Simulation summary

According to r2SCAN, rhombohedral nickel platinum silicide (NiPt2Si4) (R-3m) has a nearest neighbours (Ni–Si) of 2.38 Å and a nearest neighbours (Pt–Si) of 2.38 Å.

According to r2SCAN, Cr2Al (I4/mmm) has a bulk modulus of 119 GPa.

At the r²SCAN+U level, orthorhombic Ni6OF11 (Amm2) shows an electron density of states mass of 4.9 m_e, an effective density of conduction states at 300 K of 2.8e+20 per cm³, a distance to the next conduction band of its spin of 2.78 eV, a hole mass of 3.2 m_e, a hole density of states mass of 5.9 m_e and an effective density of valence states at 300 K of 3.6e+20 per cm³.

According to r²SCAN+rVV10, cubic Gd3Au3Bi4 intermetallic (I-43d) has a nearest neighbours (Au–Bi) of 2.86 Å and a nearest neighbours (Gd–Au) of 3.09 Å.

According to r²SCAN shifted to the HSE06 gap, monoclinic La5O4F7 (C2) has an onset of direct absorption at 1 per μm of 6.72 eV, a calculated onset above band gap of 0.27 eV, an onset of direct absorption at 10 per μm of 6.97 eV, a direct absorption at 589 nm of 0.00 per μm and an efficiency of an ideal solar cell 0.5 μm thick by direct absorption of 0.0 %.

At the r2SCAN level, trigonal Y3PtAg2 intermetallic (P-3m1) shows an interband ε2 (3 eV) of 4.7 and an interband ε2 (5 eV) of 7.9.

At the HSE06 level, SiPN3 (Cc) shows a calculated band gap of 5.4 eV.

At the HSE06 level, monoclinic C7H8FNO2S (P21/c) shows a calculated least direct gap of 4.84 eV and a calculated band gap with spin-orbit coupling of 4.84 eV.